Formula; Symmetry; Functional; Hole mass (harmonic mean over directions) [m_e]
C12H12N2Te2; P-1; r2SCAN+D3(BJ)-ATM; 1.333